| Formula | Space group | System | Theory | Remark | Result |
|---|---|---|---|---|---|
| Co1 Na3 O3 | No. 217 | -2.25% axial strain along [001] at fixed cross-section | PBE | - | mean nearest-neighbour distance 2.016 angstrom; minimum first-shell distance around Co 1.780 angstrom; longest Co bond length in the first coordination shell 1.785 angstrom |
| Sn2Pb3Si3 | R3m | -2% biaxial strain in the (0001) plane | PBEsol | doubtful: the k-mesh, or the interpolation on it, may be too coarse | density of states within about 0.2 eV of the Fermi energy 0.131 states/eV per atom |
| Ag2 Pd1 Sn1 | No. 216 | - | MACE-MPA-0 (machine-learned potential) | - | bulk modulus K 88 GPa |
| ordered GeS0.5Se0.5 | - | sheet, under an in-plane biaxial strain of +1.2% | PBE | - | calculated E_gap 1.50 eV |
| nickel difluoride | No. 136 | fixed MnF2 cell | PBEsol | - | mean nearest-neighbour distance 2.098 angstrom; average Ni-site bond length (6 nearest neighbors) 2.106 angstrom |
| C4 Co4 Eu1 | No. 137 | - | PBE+U | - | unit-cell edge length a 4.878 angstrom; cell parameter along the c axis 7.140 angstrom |
| ordered SnHf0.5Ti0.5O3 | No. 107 | - | PBEsol | - | formation energy per atom -2.41 eV atom⁻¹ |
| ordered AlP0.5As0.25Sb0.25 | No. 25 | -1% biaxial strain parallel to (010) | r2SCAN | - | lowest zone-centre optic mode frequency (negative when imaginary) 76.02 cm^-1 |
| CsAsF6 | R-3 | - | r²SCAN+rVV10+SOC | - | formation energy per atom -2.71 eV atom⁻¹ |
| Ti2Ru3Al3 | P-4m2 | -0.8% biaxial strain in the (100) plane | PET-OMat-S (machine-learned potential) | - | V/N 14.6 A^3/atom |
| Al3 As1 Bi1 P1 | No. 44 | - | MACE-MPA-0 (machine-learned potential) | - | G_Hill 26.41 GPa; E_Hill 69.95 GPa |
| GeTiO4 | I41md | - | PBE | without LO-TO splitting | ω_max(Γ) 781 cm^-1 |
| ordered PtNiGe0.75Si1.25 | No. 6 | - | MACE-MPA-0 (machine-learned potential) | - | V/N 14.3 A^3/atom |
| tetragonal tungsten silicide | - | - | WC | - | structural energy difference relative to the P6222 form -68.46 meV atom⁻¹ |
| Co1 Fe1 Ni1 Pt1 | No. 47 | +2% axial strain along [010] at fixed cross-section | PBEsol | - | density of states within about 0.2 eV of the Fermi energy 0.728 states/eV per atom; DOS spin polarization near E_F -45.39 %; maximum local spin moment 2.868 μ_B; longitudinal stress in uniaxial tension (+) or compression (−) 6.248 GPa |
| N6 Nb3 Ti2 V1 | No. 8 | - | r2SCAN | - | magnetic moment per atom 0.10 Bohr magnetons per atom |